DFT results

With HSE06 on r2SCAN geometries, we obtain for an O atom (bonded to 2 In, 1 Ga and 1 Zn at 1.95 to 2.21 Å) in amorphous In-Ga-Zn oxide (In:Ga:Zn = 5:1:6) (defect-free, quenched sample 4) (remark: such values missed their lab check; a learned potential made the glass) a nuclear quadrupole coupling constant C_Q of ¹⁷O of 1.01 MHz.
With LAK on r2SCAN geometries, we obtain for an O atom (bonded to 1 In and 3 Zn; 3.48 Å from the defect) at an O vacancy holding one H (charge -1; as H on metal; the missing O was bonded to 1 In and 3 Zn; nearest metals Zn at 1.5 Å, Zn at 1.7 Å, Zn at 1.8 Å, Zn at 2.6 Å and Zn at 2.9 Å) in indium zinc oxide (amorphous, 1 In per 3 Zn) (remark: such values missed their lab check; a learned potential made the glass; metals trap two of the electrons, and in HSE06 such forms are almost never as stable as charge +1; the sign means little, as η is near 1) a nuclear quadrupole coupling constant C_Q of ¹⁷O of -2.15 MHz.
With r2SCAN with semicore states, we obtain for an O atom (bonded to 1 Ga and 2 Zn at 1.83 to 1.93 Å) in amorphous In-Ga-Zn oxide (In:Ga:Zn = 1:1:2) (defect-free, quenched sample 4) (remark: such values missed their lab check; a learned potential made the glass) a nuclear quadrupole coupling constant C_Q of ¹⁷O of 5.25 MHz.
Calculations on an O atom (bonded to 2 Ga and 2 Zn; 2.77 Å from the defect) at an O vacancy (charge 0; the missing O was bonded to 1 In and 2 Ga; nearest metals Ga at 1.6 Å, Ga at 1.6 Å, In at 2.7 Å, Ga at 3.2 Å and Zn at 3.3 Å) in amorphous mixed oxide of indium, gallium and zinc in the atomic proportions 2:1:2 with r²SCAN (remark: such values missed their lab check; a learned potential made the glass) yield a nuclear quadrupole coupling constant C_Q of ¹⁷O of -3.17 MHz and an asymmetry η<sub>Q</sub> of the quadrupole coupling tensor of 0.84.
With r²SCAN, we obtain for an O atom (bonded to 4 In at 2.08 to 2.54 Å) in indium gallium oxide (amorphous, 3 In per 1 Ga) (defect-free, quenched sample 4) (remark: such values missed their lab check; a learned potential made the glass) a nuclear quadrupole coupling constant C_Q of ¹⁷O of -2.03 MHz and an asymmetry η<sub>Q</sub> of the quadrupole coupling tensor of 0.77.
With r²SCAN, we obtain for an O atom (bonded to 1 In, 1 Ga and 1 Zn; 3.94 Å from the defect) at interstitial H (charge -1; as H on metal; nearest metals Ga at 1.6 Å, Zn at 1.7 Å, In at 3.3 Å, Ga at 3.4 Å and In at 3.4 Å) in low-density non-crystalline InGaZnO<sub>4</sub> (mass density 5.24 g/cm³) (remark: such values missed their lab check; a learned potential made the glass; usually not the lowest form at this charge) a nuclear quadrupole coupling constant C_Q of ¹⁷O of 4.80 MHz and an asymmetry η<sub>Q</sub> of the quadrupole coupling tensor of 0.73.
With LAK on r2SCAN geometries, we obtain for an O atom (bonded to 4 Ga; 2.98 Å from the defect) at an O vacancy holding one H (charge -1; as H on metal; the missing O was bonded to 2 Ga and 1 Zn; nearest metals Ga at 1.2 Å, Ga at 1.8 Å, Zn at 2.5 Å, Ga at 3.3 Å and Ga at 3.3 Å) in gallium zinc oxide (amorphous, 5 Ga per 1 Zn) (remark: such values missed their lab check; a learned potential made the glass; metals trap two of the electrons, and in HSE06 such forms are almost never as stable as charge +1) a nuclear quadrupole coupling constant C_Q of ¹⁷O of 2.07 MHz.
With r²SCAN, we obtain for an O atom (bonded to 1 In and 2 Ga; 2.86 Å from the defect) at interstitial H (charge -1; as H on metal; nearest metals In at 1.9 Å, In at 1.9 Å, Ga at 2.8 Å, Ga at 2.9 Å and In at 3.2 Å) in amorphous mixed oxide of indium, gallium and zinc in the atomic proportions 4:2:3 (remark: such values missed their lab check; a learned potential made the glass; usually not the lowest form at this charge) a nuclear quadrupole coupling constant C_Q of ¹⁷O of 5.38 MHz and an asymmetry η<sub>Q</sub> of the quadrupole coupling tensor of 0.18.